Calculated properties

am-InGaZnO4, In atom (neighbours O at 2.06, 2.09, 2.11 and 2.17 Å; nearest metal Zn at 2.98 Å; 2.07 Å from the defect) at an O vacancy (charge +1; the missing O was bonded to 3 In and 1 Ga; nearest metals In at 2.1 Å, In at 2.2 Å, In at 2.3 Å, Ga at 2.3 Å and Ga at 3.3 Å) by LAK on r2SCAN geometries (remark: a learned potential made the glass; it may ionize in a larger cell; this form is never the stable one in HSE06) => net s spin on the atom (in its PAW sphere) 0.028 electrons, net p spin on the atom (in its PAW sphere) 0.026 electrons, net d spin on the atom (in its PAW sphere) 0.009 electrons